Crystal & Symmetry & experimental value & Theory & Remark & Result \\
\hline
magnesium cadmium oxide MgCd$_7$O$_8$ & P3m1 & - & r²SCAN & - & gap slope with pressure 6.1 meV/GPa; computed gap slope with log volume -0.63 eV; hydrostatic bulk modulus 104 GPa \\
C$_9$H$_7$N$_5$ & P-1 & - & r2SCAN+rVV10 & - & gap slope with pressure -117 meV/GPa; computed gap slope with log volume 1.48 eV; computed least direct gap slope with log volume 1.73 eV; hydrostatic bulk modulus 12.6 GPa \\
Sr$_8$RhSi$_2$O$_{14}$ & C2 & - & r²SCAN & - & gap slope with pressure -3.8 meV/GPa; computed gap slope with log volume 0.36 eV; computed least direct gap slope with log volume 0.36 eV; hydrostatic bulk modulus 95.3 GPa \\
elpasolite Rb$_2$NaAlF$_6$ & Fm-3m & - & r²SCAN & - & gap slope with pressure 154 meV/GPa; computed gap slope with log volume -7.75 eV; computed least direct gap slope with log volume -7.75 eV; hydrostatic bulk modulus 50.4 GPa \\
Lu2MoO6 & I-42m & - & r²SCAN & - & gap slope with pressure -15.9 meV/GPa; computed gap slope with log volume 2.29 eV; computed least direct gap slope with log volume 1.21 eV; hydrostatic bulk modulus 144 GPa \\
CaGa$_2$SiN$_4$ & I-42m & - & r²SCAN & - & gap slope with pressure 38.8 meV/GPa; computed gap slope with log volume -5.56 eV; computed least direct gap slope with log volume -3.11 eV; hydrostatic bulk modulus 143 GPa \\
Ba4Ga4SnSe12 & P-421c & - & r2SCAN+rVV10 & - & gap slope with pressure 41.6 meV/GPa; computed gap slope with log volume -1.52 eV; computed least direct gap slope with log volume -1.58 eV; hydrostatic bulk modulus 36.5 GPa \\
nickel cobalt tin fluoride NiCoSnF$_6$ & P312 & - & r2SCAN+U & - & gap slope with pressure -79.9 meV/GPa; computed gap slope with log volume 6.11 eV; computed least direct gap slope with log volume 6.12 eV; log moment slope with log volume 0.00; hydrostatic bulk modulus 76.5 GPa \\
C$_4$H$_8$Br$_2$CdN$_8$ & P2$_1$/c & - & r2SCAN+rVV10 & - & gap slope with pressure 7.8 meV/GPa; computed gap slope with log volume -0.13 eV; computed least direct gap slope with log volume -0.13 eV; hydrostatic bulk modulus 17.1 GPa \\
Gd$_2$Te$_4$SO$_{14}$ & P-1 & - & r²SCAN & - & gap slope with pressure -18.3 meV/GPa; computed gap slope with log volume 0.86 eV; computed least direct gap slope with log volume 0.79 eV; log moment slope with log volume 0.01; hydrostatic bulk modulus 47.0 GPa \\
CeHS & P63/mmc & - & r²SCAN & - & gap slope with pressure -62.9 meV/GPa; computed gap slope with log volume 5.12 eV; computed least direct gap slope with log volume 5.11 eV; log moment slope with log volume 0.10; hydrostatic bulk modulus 81.4 GPa \\
strontium iridium oxide Sr$_6$Ir$_5$O$_{15}$ & R32 & - & r²SCAN & - & gap slope with pressure 10.2 meV/GPa; computed gap slope with log volume -1.02 eV; computed least direct gap slope with log volume -0.81 eV; hydrostatic bulk modulus 99.9 GPa \\
strontium iridium gallium germanide SrIr$_4$Ga$_2$Ge$_4$ & I-42m & - & r²SCAN & - & gap slope with pressure 0.1 meV/GPa; computed gap slope with log volume -0.02 eV; computed least direct gap slope with log volume -0.05 eV; hydrostatic bulk modulus 150 GPa \\
NaMoF6 & C2/m & - & r2SCAN+U & - & gap slope with pressure -16.4 meV/GPa; computed gap slope with log volume 0.12 eV; computed least direct gap slope with log volume -0.82 eV; log moment slope with log volume 0.01; hydrostatic bulk modulus 7.2 GPa \\
terbium manganite (TbMnO$_3$) & Pnma & bulk modulus = 188 GPa (orthorhombic, 298 K, Birch-Murnaghan fit, K0' free, high-pressure synchrotron XRD) & r2SCAN+U & 4f levels left out; 4f moments left out & gap slope with pressure -29.4 meV/GPa; computed gap slope with log volume 5.06 eV; computed least direct gap slope with log volume 5.06 eV; log moment slope with log volume 0.16; hydrostatic bulk modulus 172 GPa \\
barium magnesium hydride Ba$_2$MgH$_6$ & P-3m1 & - & r²SCAN & - & gap slope with pressure 1.0 meV/GPa; computed gap slope with log volume -0.04 eV; computed least direct gap slope with log volume -0.54 eV; hydrostatic bulk modulus 40.1 GPa \\
rubidium bichromate (Rb$_2$Cr$_2$O$_7$) & C2/c & - & r²SCAN & - & gap slope with pressure -6.2 meV/GPa; computed gap slope with log volume 0.12 eV; computed least direct gap slope with log volume -0.06 eV; hydrostatic bulk modulus 19.4 GPa \\
CH$_5$ClNO$_3$PZn & P2$_1$/c & - & r2SCAN+rVV10 & - & gap slope with pressure 74.6 meV/GPa; computed gap slope with log volume -2.48 eV; computed least direct gap slope with log volume -2.34 eV; hydrostatic bulk modulus 33.3 GPa \\
potassium trithiostannate (K$_2$SnS$_3$) & P-1 & - & r2SCAN+rVV10 & - & gap slope with pressure 19.1 meV/GPa; computed gap slope with log volume -0.36 eV; computed least direct gap slope with log volume -0.16 eV; hydrostatic bulk modulus 19.0 GPa \\
lonsdaleite germanium & - & Ge (Fd-3m): pressure slope of the gap = 50 meV/GPa (indirect); Ge (diamond, Fd-3m): bulk modulus = 75.2 GPa (300 K) & r²SCAN & - & gap slope with pressure 39.9 meV/GPa; computed gap slope with log volume -2.84 eV; computed least direct gap slope with log volume -2.84 eV; hydrostatic bulk modulus 71.0 GPa \\
vanadium oxide V$_5$O$_9$ & P1 & - & r2SCAN+U & - & gap slope with pressure -19.8 meV/GPa; computed gap slope with log volume 3.96 eV; computed least direct gap slope with log volume 3.94 eV; log moment slope with log volume 0.24; hydrostatic bulk modulus 201 GPa \\
manganese scandium aluminum sulfide MnScAlS$_4$ & Imma & - & r²SCAN & - & gap slope with pressure -33.9 meV/GPa; computed gap slope with log volume 2.90 eV; computed least direct gap slope with log volume 2.90 eV; log moment slope with log volume 0.15; hydrostatic bulk modulus 85.4 GPa \\
BaAg$_2$SnSe$_2$S$_2$ & C2 & - & r2SCAN+rVV10 & - & gap slope with pressure -59.6 meV/GPa; computed gap slope with log volume 2.19 eV; computed least direct gap slope with log volume 1.88 eV; hydrostatic bulk modulus 36.7 GPa \\
mercury zinc sulfide HgZn$_3$S$_4$ & P-43m & - & r²SCAN & - & gap slope with pressure 46.3 meV/GPa; computed gap slope with log volume -3.39 eV; computed least direct gap slope with log volume -3.39 eV; hydrostatic bulk modulus 73.2 GPa \\
zinc tin oxide Zn$_3$Sn$_2$O$_7$ & Cmc2$_1$ & - & r²SCAN & - & gap slope with pressure 36.7 meV/GPa; computed gap slope with log volume -6.74 eV; computed least direct gap slope with log volume -6.74 eV; hydrostatic bulk modulus 184 GPa \\
titanium tin oxide Ti$_3$Sn$_7$O$_{20}$ & Cmmm & - & r²SCAN & - & gap slope with pressure 15.5 meV/GPa; computed gap slope with log volume -3.28 eV; computed least direct gap slope with log volume -3.28 eV; hydrostatic bulk modulus 212 GPa \\
calcium niobium vanadium oxide CaNbVO$_6$ & P-31c & - & r²SCAN & - & gap slope with pressure 9.1 meV/GPa; computed gap slope with log volume -0.94 eV; computed least direct gap slope with log volume -0.73 eV; hydrostatic bulk modulus 104 GPa \\
Al$_4$GeS$_4$ & Pa-3 & - & r²SCAN & - & gap slope with pressure -0.5 meV/GPa; computed gap slope with log volume 0.02 eV; computed least direct gap slope with log volume -0.06 eV; hydrostatic bulk modulus 42.5 GPa \\
SrBiGaO4 & Cmcm & - & r²SCAN & - & gap slope with pressure -8.2 meV/GPa; computed gap slope with log volume 0.62 eV; computed least direct gap slope with log volume 0.95 eV; hydrostatic bulk modulus 76.1 GPa \\
Pr$_2$(C$_2$O$_4$)(HPO$_3$)$_2$·4H$_2$O & P-1 & - & r²SCAN & 4f levels left out & gap slope with pressure 8.2 meV/GPa; computed gap slope with log volume -0.25 eV; computed least direct gap slope with log volume 0.26 eV; hydrostatic bulk modulus 30.5 GPa \\
scandium sesquitelluride (Sc$_2$Te$_3$) & P2$_1$/m & - & r2SCAN+rVV10 & - & gap slope with pressure -96.1 meV/GPa; computed gap slope with log volume 3.66 eV; computed least direct gap slope with log volume 3.23 eV; hydrostatic bulk modulus 38.1 GPa \\
ZrWO4 & I41/amd & - & r2SCAN+U & - & gap slope with pressure -5.7 meV/GPa; computed gap slope with log volume 1.58 eV; computed least direct gap slope with log volume 1.50 eV; log moment slope with log volume 0.19; hydrostatic bulk modulus 279 GPa \\